DFT results

| Formula | Space group | System | Theory | Remark | Result |
|---|---|---|---|---|---|
| CrV$_{2}$WN$_{4}$ | P$\bar{6}$m2, hexagonal | - | optB88-vdW | doubtful: it includes the strain energy of another functional's geometry | formation energy -0.94 eV per atom |
| IrGa$_{4}$Al | I4/mcm, tetragonal | (001) in-plane biaxial strain of -3.6%, no out-of-plane cell relaxation | optB88-vdW | doubtful: the average over energy may be far from the value at the Fermi level itself, and can even change the other way | DOS within ~0.4 eV of E$_{F}$ 0.363 states/eV per atom |